DFT results

NiCu2AgAl (space group Pm) by MS-B86bl => calculated band gap 0.0 eV
Y₂ScAu(010) slab (space group Imm2), 5.1 Å thick layer by LDA (remark: doubtful: it includes the strain energy of another functional's geometry) => surface energy 1.1 J/m2
Ba₂CuN₂(100) slab (space group I4/mmm), 8.0 Å thick layer by TASK => work function 0.8 eV
Pd₄Au₅(001) slab (space group Immm), 11.9 Å thick layer by HSE06 => calculated band gap 0.0 eV
Hf₂GaN (space group R3m) by r2SCAN+SOC => density of states within about 0.4 eV of the Fermi level 0.322 states/eV per atom
RhPd3 (space group I4/mmm), (100) surface, 7.7 Å film by LDA => magnetic moment 0.0 μB/atom
InGa₂TeSe₂ (space group P1), neutral vacant Te site (next to 3 Ga), 36-atom supercell by r2SCAN+D3(BJ) => mean outward shift of the defect site's first shell of neighbours -0.302 Å, largest shift of a host atom 0.640 Å
CaZn₂GaAl(100) slab (space group Imm2), 8.1 Å thick layer by PBEsol (remark: doubtful) => density of states within about 0.2 eV of the Fermi level 0.391 states/eV per atom
Sc₃Pt₂Sn₃(101̄0) slab (space group P6̄2m), 19.3 Å thick layer by PBEsol => surface energy 1.5 J/m2
CaCu₃PdZn₂ (space group Fmm2) by PET-OMAD-S (machine-learned potential) => bulk modulus 101 GPa
Heusler TiFe₂Al(110) slab, 8.1 Å thick layer by r²SCAN (remark: doubtful) => density of states within about 0.2 eV of the Fermi level 0.622 states/eV per atom, spin polarisation near the Fermi level -28.44 %, largest spin moment on one atom 2.481 μB
Zr2RuOsFe2Sn2 (space group P-42m) by HSE06 => density 10.82 g/cm³, mean distance to the nearest neighbour 2.714 Å, lattice constant a 6.321 Å, lattice constant c 6.322 Å, mean distance from Ru to its 8 nearest neighbours 2.764 Å, mean distance from Os to its 8 nearest neighbours 2.755 Å
Ti₃Ru (space group Immm) by r2SCAN+rVV10 => formation energy -0.4 eV/atom
M-fergusonite LuNbO₄, Sr incorporated on the Lu sublattice, sublattice concentration 1/4 by r²SCAN => net spin moment of the cell 1 μB, largest spin moment on one atom 0.116 μB
Ir₇Co (space group Fm3̄m), Rh incorporated on the Co sublattice, sublattice concentration 1/4 by HSE06 (remark: doubtful) => substitution energy 0.8 eV
ScMnFe₂C (space group P4/mmm) by r²SCAN (remark: doubtful) => orbital moment of the most magnetic element 0.004 μB